Calculated properties

r2SCAN+rVV10 run on α-AlF3(01-12) at its sixfold site, reaction Al* + 3 F* + CO(g) → Al vacancy + AlF3(CO)(g) at a top Al atom (originally bonded to 6 F), 1.92 nm² cell (remark: not checked against measurements) finished: overall energy of reaction per atom etched = 5.02 eV
r2SCAN+rVV10 run on bulk solid phase of SnF4 (I4/mmm), etch reaction SnF4(s) + 3 H(Me2amd)(g) → SnF(Me2amd)3(g) + 3 HF(g) (Me2amd = N,N'-dimethylacetamidinate) finished: overall energy of reaction per atom etched = 2.09 eV
HSE06-D3(BJ)//r2SCAN+rVV10 run on m-ZrO2(-111) fluorinated to 18.0 F per nm², reaction Zr* + 4 F* + 2 HNMe2(g) → Zr vacancy + ZrF2(NMe2)2(g) + 2 HF(g) at a top Zr atom (originally bonded to 6 F; already out on the surface, 6.4 Å from its lattice site), rebuilt surface geometry, in-plane cell area 1.33 nm² (remark: r2SCAN+rVV10 missed its lab check on which materials etch; the surface has many rebuilt forms, and lower ones may exist; the surface is metastable, as it has a lower form) finished: overall energy of reaction per atom etched = 4.65 eV